Calculations on CaYScTe2Se2 in P2/m with HSE06 (remark: doubtful: it includes the strain energy of another functional's geometry) yield a mixing enthalpy with respect to P2/m CaY2Te2Se2 and P2/m CaSc2Te2Se2 of 13.66 meV/atom.